Formula	Space group	Case	Functional	Remark	Result	experiment
InP	P4₂/mnm	-	QSGW	-	computed energy band gap 1.5 eV	InP (zincblende, F-43m): band gap 1.29 eV (300 K)
Cs₂SCl₄Br₂	I4/mmm	-	HSE06 hybrid DFT	without LO-TO splitting	highest phonon wavenumber at q = 0 (without LO–TO splitting) 339 cm-1	-
SrCaLa₂Au	P4/mmm	in the unit cell of SrCaLa₂Rh	r2SCAN+SOC	-	DOS near EF (about ±0.2 eV) 1.267 states/eV per atom	-
Cs2ZnCl4	I4/mmm	-	PET-OMat-S (machine-learned potential)	-	bulk elastic modulus 14 GPa	-
MgAl₂TiO₆	R3	under uniaxial strain of -1.2% in the [0001] direction	HSE06 hybrid DFT	-	lowest Γ-point phonon frequency excluding acoustic modes (imaginary reported as negative) 253.8 cm-1	-
Sc₃N₂	P-3m1	-	WC	doubtful: it includes the strain energy of another functional's geometry	formation energy from the elements -1.7 eV atom⁻¹	-
Zr₄InAl	P-6m2	-	TM	-	volume 21 Å^3/atom	-
YNbO₄	Cmcm	-	MACE-MPA-0 (machine-learned potential)	-	bulk elastic modulus 47 GPa	-
Ir₃Co₂	I4/mmm	-	HSE06 hybrid DFT	-	DOS near EF (about ±0.4 eV) 0.557 states/eV per atom; spin polarization P close to the Fermi level -7.66 %; maximum site-projected spin moment 2.322 μB	-
H5NBr2	Imm2	at 6 GPa	rVV10	without LO-TO splitting	highest phonon wavenumber at q = 0 (without LO–TO splitting) 3156 cm-1	-
Mg₃ZnO₄	P-43m	-	DFT (PBEsol)	-	formation energy from the elements -2.4 eV atom⁻¹	-
NaGaSe₂	I-42d	-	DFT (PBEsol)	without LO-TO splitting	highest phonon wavenumber at q = 0 (without LO–TO splitting) 254 cm-1	-